Calculated properties

## Al14Sr12O33 (P1, #1)
DFT-r2SCAN results
total magnetic moment per atom: 0.00 Bohr magnetons per atom

## La4GaTe3 (P2/c)
r²SCAN+rVV10 results
mean atomic volume: 33.5 Å3/atom

## MnCoO4 (C2/c, #15)
r²SCAN+U results
largest atomic magnetic moment: 2.64 μ_B
spontaneous magnetization: 0.00 T
energy of the lowest non-ferromagnetic order relative to the ferromagnetic state: -5 meV per magnetic atom

## Li2CaOS (P63/mmc)
r²SCAN+rVV10 results
heat of formation: -2.18 eV atom⁻¹

## B14As3P11 (P3m1, #156)
r²SCAN+rVV10 results
mean atomic volume: 12.1 Å3/atom

## ZnCr3N (P-4m2, #115)
DFT-r2SCAN results
compression modulus: 129 GPa

## MnSi2 (Cmce, #64)
DFT-r2SCAN results
compression modulus: 146 GPa

## TiFe3Si2 (P-3m1)
DFT-r2SCAN results
total magnetic moment per atom: 0.00 Bohr magnetons per atom

## Al4CaSiN6 (P21, #4)
DFT-r2SCAN results
mean atomic volume: 11.1 Å3/atom

## IrNiGe2 (P21/m, #11), (10-1) face, ISPIN = 1
r²SCAN+rVV10 results
surface energy: 1.86 J/m²

## InPb5Cs6Br18 (P-1, #2), (014) face
r²SCAN+rVV10 results
surface energy: 0.24 J/m²

## V3FeN4 (P63/mmc, #194), (11-20) face
DFT-r2SCAN results
work function: 4.17 eV

## Nd5NSe4 (P21/m), (10-2) surface
DFT-r2SCAN results
work function: 2.52 eV

## Cu4Rh2Rb2P5 (I4/mmm, #139)
DFT-r2SCAN results
heat of formation: -0.46 eV atom⁻¹

## Bi2SF4 (Cmc21, #36)
r²SCAN+rVV10 results
calculated E_gap: 2.45 eV

## PN2H (P212121, #19), (100) face
G0W0 from r²SCAN, with the vacuum from r²SCAN results
ionisation energy of the most stable surface (G₀W₀): 6.28 eV
G0W0 electron affinity of the most stable surface: -0.99 eV

## KNbTe2 (P63/mmc)
DFT-r2SCAN results
heat of formation: -0.79 eV atom⁻¹

## NbBi2AgTe2O10 (P-1, #2)
DFT-HSE06 results
heat of formation: -1.31 eV atom⁻¹

## Al2MgO4 (I41/amd, #141)
r²SCAN+U, scaled to measurement results
Mn²⁺ emission energy (r2SCAN+U): 2.22 eV

## GaAuIr (P4mm, #99), (001) face, slab: large
DFT-r2SCAN results
r²SCAN adsorption energy of H: -0.08 eV
r²SCAN adsorption energy of O: 0.99 eV
hydrogen adsorption energy minus oxygen adsorption energy with the r2SCAN meta-GGA functional: -1.08 eV

## La3BaSb3 (R3c, #161)
r²SCAN+rVV10 results
remark: the magnetic order is undecided
total magnetic moment per atom: 0.09 Bohr magnetons per atom

## La3YSi4O14 (P1), (01-1) surface
DFT-r2SCAN results
surface energy: 1.02 J/m²

## AlOs2Fe2Ti2Sb (P-4m2, #115), (103) face, ISPIN = 1
DFT-r2SCAN results
remark: may be polar
surface energy: 2.80 J/m²

## MgCs2I2Br2 (I4/mmm, #139)
DFT-r2SCAN results
heat of formation: -1.70 eV atom⁻¹